Calculated properties

the aqueous cleavage of the Si-Ge bond of Si(GeH3)3-GeH3 (a cluster model of SiGe) by F⁻, 3 further explicit waters, etchant at 1 mol/L, associative path / ωB97M-V/SMD//B3LYP-D4 (remark: this method missed its lab check; no saddle was found, so a constrained structure stands in for it) / G$_{rel}$(TS2) at 25 °C (Si–Ge bond rupture, isolated reactants = 0): 91.0 kJ/mol
12.5 cat.% Y-doped monoclinic (P21/c) ZrO$_{2}$ with charge-compensating vacancies on 3.12% of the oxygen sites and the dopants filling consecutive cation planes perpendicular to the c axis of the polar phase, Zr$_{28}$Y$_{4}$O$_{62}$ supercell, zero stress / r2SCAN+rVV10 / ρ: 5.657 g cm⁻³ / effective IR-active phonon frequency: 343 cm-1
Bi adatom on free-standing monolayer h-BN / r2SCAN+rVV10 (remark: such values missed their lab check) / donor level (+/0) above E$_{v}$: 0.12 eV / (+1/0) charge transition level relative to the vacuum level: -5.92 eV / acceptor level (0/-) above E$_{v}$: 4.43 eV / (0/-1) charge transition level relative to the vacuum level: -1.62 eV
a-In-Zn-O (cation ratio In:Zn = 1:1), O atom (bonded to 4 Zn; 3.35 Å from the defect) at an O vacancy holding one H (charge +1; as H on metal; the missing O was bonded to 3 In and 1 Zn; nearest metals Zn at 1.9 Å, In at 2.2 Å, In at 2.6 Å, In at 2.7 Å and Zn at 2.7 Å) / LAK on r2SCAN geometries (remark: such values missed their lab check; a learned potential made the glass; the sign means little, as η is near 1) / C_Q (e²qQ/h) of ¹⁷O: 2.19 MHz